Task: estimate the DFT-LDA result for ordered Hf$_{0.5}$Zr$_{0.5}$Ge [Pm] (remark: doubtful: it includes the strain energy of another functional's geometry).
Answer: excess enthalpy over a mechanical mixture of Cmcm ZrGe and Cmcm HfGe 0.152 meV per atom